{"formula": "Fe3Ga2", "sg": "R-3m", "xc": "DFT-r2SCAN", "net magnetic moment [μB per atom]": 1.31}